When Ce2O2Cl5 [Cmmm, No. 65] (-1.5% equibiaxial strain in (010)) is calculated with SevenNet-l3i5 (machine-learned potential), the cell volume per atom is 29.0 Å³/atom.